Computed values

| crystal | space group | theory | result | measured |
|---|---|---|---|---|
| orthorhombic Co2EuO6Y | Pmc21 | DFT (r2SCAN) | largest atom-resolved magnetic moment 5.99 μ_B; magnetisation μ_0M 0.00 T; E(lowest non-FM order) − E(FM) -6 meV per magnetic atom | - |
| tetragonal ordered Cs0.5Li1.5Te | P4/nmm | DFT (r2SCAN) | mean atomic volume 29.1 Å³/atom | - |
| LiSrYF6 | P3 | hybrid DFT (HSE06) | calculated energy band gap 10.02 eV | - |
| Al4GeO8 | C2/m | hybrid DFT (HSE06) | calculated smallest valence-to-conduction band separation at the same k-point 6.05 eV; D_calc 4.00 g/cm³; energy relative to competing phases 13 meV per atom | Al4GeO8 (phase not stated): density = 3.63 g/cm³ |